Crystal; Case; Functional; Remark; E_ads of both molecules together before reaction (negative if bound) [eV]; E_rxn, isolated reactants to isolated products [eV]; Reaction energy to the adsorbed products, referenced to the separated reactants, excluding desorption [eV]; Energy required to desorb both product molecules into the gas phase [eV]
a-SiO2 with 4.1 OH/nm²; etch step (*O)3Si(OH) + HF(g) + H2O(g) → (*O)3SiF + H2O(g) + H2O(g) (HF replacing OH, with H2O as the proton's relay), one Si at the site coordinated before the step to O at 1.59, 1.61, 1.64 and 1.65 Å, 1.45 nm² simulation cell; HSE06-D3(BJ)//r²SCAN+rVV10; "not checked against measurements; one patch of a glass that a learned potential made; one site of one small amorphous model; the surface is metastable, as it has a lower form"; -1.30; -0.23; -0.78; 0.54